First-principles data

NaIrF6 [R-3] by HSE06 → calculated Eg^dir 1.99 eV
Te4O9 [No. 148] by r²SCAN+rVV10 → bulk modulus B 53 GPa
K2Cu9CdV6O26 [Pm] by r²SCAN+U → average volume per atom 12.3 Å³/atom
Ta2Te [No. 129] by r²SCAN → r2SCAN logarithmically averaged phonon energy ħω_log 10.7 meV, intrinsic London penetration depth calculated with r²SCAN 134 nm, clean-limit coherence length (r2SCAN) 10 nm, superconducting gap variation over the Fermi surface (r2SCAN) 41 %, λ⟨ω²⟩ (r2SCAN) 212 meV²
Tl2YBa [No. 38], spin-restricted by r²SCAN → D_calc 7.50 g/cm3, D(EF) 0.647 per eV per atom
Sr2TeF2 [No. 139] by r²SCAN+rVV10 → shear modulus μ 28 GPa, Young's modulus 72 GPa
SnRh [No. 62] by r²SCAN → shear modulus μ 48 GPa, Young's modulus 129 GPa
SnAu2Pd5 [No. 139] by r²SCAN → magnetic moment per atom 0.00 μB per atom
(321)-oriented sodalite-type tetracalcium trialuminate surface by r²SCAN (remark: may be polar) → surface energy per unit area 1.50 J/m^2
NaPr2RuO6 [P21/c] by r²SCAN+rVV10 → heat of formation -2.65 eV per atom
MnP-type rhodium germanide by derived from VASP (r²SCAN) and from the RPA on formation and cohesion (on r²SCAN's orbitals) → absolute difference between the RPA and DFT formation energies 0.031 eV per atom
MnYSi [No. 62] by r²SCAN → D_calc 4.95 g/cm3, E_compound − E_competing phases 16 meV atom⁻¹, cohesive energy of the solid 4.67 eV per atom, D(EF) 0.80 per eV per atom
Hg2Cd2ZnTe5 [I-4m2] by r²SCAN+rVV10 → shear modulus μ 15 GPa, Young's modulus 40 GPa
FeUO4 (iron uranate) [No. 29] by r²SCAN+U → magnetic moment per atom 0.00 μB per atom
Mn5CuGa4 [P4/mmm], double counting: fixed, bands: pbesol, kelvin: 600 by PBEsol+DMFT at 600 K with a fixed double counting → smaller of the magnetic-ion shares of the valence and conduction band edge states in DMFT, taken as 0 when no gap exists or a wide band sets it 0.00 %, DMFT average long-lived local moment per Mn atom 3.11 μB
HfVTc [Imma] by r²SCAN → heat of formation -0.41 eV per atom
ScMoO2 [C2/c] by r²SCAN+U+rVV10 → bulk modulus B 145 GPa
α-cadmium chromate by HSE06 → calculated Eg^dir 3.54 eV
pyrochlore Y2Hf2O7 [Fd-3m] by r²SCAN → heat of formation -3.85 eV per atom
ordered Ga0.5Al0.5PO4 [No. 152] by r²SCAN → heat of formation -2.59 eV per atom
chalcopyrite BeGeP2 by r²SCAN+rVV10 → D_calc 3.44 g/cm3, E_compound − E_competing phases -41 meV atom⁻¹, cohesive energy of the solid 4.10 eV per atom
Co3Fe2Si [No. 164] by the RPA on formation and cohesion (on r²SCAN's orbitals) (remark: from ferromagnetic hcp Co) → ΔEf^RPA -0.205 eV per atom
SnSCNF [No. 62] by r²SCAN+rVV10 → calculated Eg^dir 3.18 eV
RuLu2 [No. 140] by r²SCAN → shear modulus μ 35 GPa, Young's modulus 92 GPa